Calculations on tetragonal Os₂PuSi₂ [I4/mmm] with DFT (LDA) yield a N(E) within ~0.2 eV of E_F of 2.189 states/eV per atom, a degree of spin polarisation around E_F of 73.89 % and a highest spin magnetic moment among all atomic sites of 4.740 μB.
With MACE-MPA-0 (machine-learned potential), we obtain for monoclinic Ni₈Pt₂Fe [C2/m] a formation energy per atom of -0.07 eV per atom.
Calculations on the (101) facet of tetragonal Au₃TiMg₂ [P4/mmm] (6.0 Å slab) with r2SCAN+D3(BJ)-ATM (remark: doubtful) yield a N(E) within ~0.2 eV of E_F of 0.545 states/eV per atom and a degree of spin polarisation around E_F of 16.23 %.
With r2SCAN+rVV10, we obtain for the (100) facet of tetragonal Cu₂NiSi [I4̄m2] (3.6 Å slab) a surface energy σ of 1.83 J/m2.